Calculated properties

1. hexagonal gallium nitride, Ir_{i} center, charge -1, atom: Ir with 3 N at 2.10 to 2.49 Å and 5 Ga at 2.19 to 2.54 Å, part of the defect: r2SCAN ΔSCF (remark: such values missed their lab check, which had only other elements; the frozen core may make Ir's shifts too large) Ir 4f core-level binding energy shift relative to interstitial Ir in charge state +1 -2.88 eV, Ir 4f initial-state CLS vs. Ir_i (q = +1) -2.90 eV, final-state relaxation contribution to the Ir 4f BE shift (reference: Ir interstitial at charge +1) 0.02 eV